Calculated properties

At the DFT (r2SCAN) level, orthorhombic In₃Ga₂PAs₄ in Imm2 shows a hole mass (harmonic mean over directions) of 0.080 m_e.
At the DFT-LDA level, SrLaZnNbO6 in P1 (remark: doubtful) shows a hole mass (harmonic mean over directions) of 0.728 m_e.
According to DFT (r2SCAN), rhombohedral SrLa₂TiO₆ in R3̄ has a hole mass (harmonic mean over directions) of 1.567 m_e.
At the DFT (PBEsol) level, tetragonal CsZnTlCl₄ in I4mm shows a hole mass (harmonic mean over directions) of 1.810 m_e, an elastic constant C11 of 33.74 GPa, an elastic constant C12 of 7.57 GPa, an elastic constant C13 of 7.69 GPa and an elastic constant C33 of 24.75 GPa.
According to DFT (PBEsol), rhombohedral ZnAl₂SnO₆ in R3 has a hole mass (harmonic mean over directions) of 1.980 m_e, a shear modulus (Hill average) of 101.4 GPa, a Young's modulus (Hill average) of 259.8 GPa, an elastic constant C11 of 381.5 GPa and an elastic constant C12 of 158.4 GPa.
According to DFT (r2SCAN), rhombohedral Ir₄Bi₄Se₃S in R3 has a hole mass (harmonic mean over directions) of 0.364 m_e, a highest zone-centre vibration of the computed cell of 304.1 cm⁻¹ and an energy of mixing from IrBiSe and IrBiS in the P213 structure of 7.323 meV/atom.
According to WC, tetragonal Ba₄HfGe₃O₁₂ in P4/mmm (remark: doubtful) has a hole mass (harmonic mean over directions) of 1.092 m_e.
At the DFT (r2SCAN) level, orthorhombic P₂Te₅ in Fdd2 (remark: doubtful: it relaxed to a cell whose proportions differ from the given one's by over 8%) shows a hole mass (harmonic mean over directions) of 1.169 m_e.
At the vdW-DF-cx level, SnPbAuCl7 in P1 (remark: doubtful) shows a hole mass (harmonic mean over directions) of 2.249 m_e.
At the r²SCAN-L level, orthorhombic Ga₃Al₂AsSb₄ in Imm2 shows a hole mass (harmonic mean over directions) of 0.111 m_e.
According to DFT (PBEsol), Cs2Cu2Cl2IBr in Amm2 (remark: doubtful) has a hole mass (harmonic mean over directions) of 2.580 m_e.
At the DFT (r2SCAN) level, tetragonal Mg₅CdZn₂O₈ in P4/mmm shows a hole mass (harmonic mean over directions) of 0.634 m_e.
According to DFT (r2SCAN), monoclinic Be₂HgZnS₄ in Cm has a hole mass (harmonic mean over directions) of 0.540 m_e.
At the DFT (r2SCAN) level, trigonal Sr₂MgS₃ in P3̄m1 shows a hole mass (harmonic mean over directions) of 0.552 m_e.
According to DFT (PBEsol), tetragonal CuScCl₄ in I4̄ (remark: doubtful: two programs disagree under PBEsol) has a hole mass (harmonic mean over directions) of 9.018 m_e and a Poisson's ratio (Hill average) of 0.192.
At the r²SCAN+rVV10 level, CaMg2P2 in P-3m1 shows a hole mass (harmonic mean over directions) of 0.368 m_e.
At the MS1 level, orthorhombic SrCaMgAsSb in Cmc2₁ shows a hole mass (harmonic mean over directions) of 0.680 m_e.
According to DFT (r2SCAN), trigonal NaLiZrF₆ in P312 (remark: doubtful) has a hole mass (harmonic mean over directions) of 6.807 m_e.
According to DFT-LDA, tetragonal CdGa₂SiAs₄ in I4̄2m has a hole mass (harmonic mean over directions) of 0.070 m_e, a shear modulus (Hill average) of 40.40 GPa, a Young's modulus (Hill average) of 102.1 GPa, an elastic constant C11 of 110.6 GPa and an elastic constant C12 of 52.46 GPa.
According to DFT (r2SCAN), Ga4SnSb2Te in I-42m has a hole mass (harmonic mean over directions) of 0.073 m_e.
According to SCAN, monoclinic MgSbS₂Cl in C2/m has a hole mass (harmonic mean over directions) of 1.842 m_e.
At the DFT (r2SCAN) level, monoclinic RbKLiAs in P2₁/m (remark: doubtful) shows a hole mass (harmonic mean over directions) of 4.233 m_e.
At the PBEsol+U+D3(BJ)-ATM level, tetragonal LuScCu₂O₂S₂ in P4mm shows a hole mass (harmonic mean over directions) of 0.595 m_e, a shear modulus (Hill average) of 37.57 GPa, a Young's modulus (Hill average) of 101.5 GPa, an elastic constant C11 of 227.0 GPa and an elastic constant C12 of 74.05 GPa.
At the DFT (r2SCAN) level, Ca2AlSbO6 in C2/m (remark: doubtful) shows a hole mass (harmonic mean over directions) of 1.591 m_e.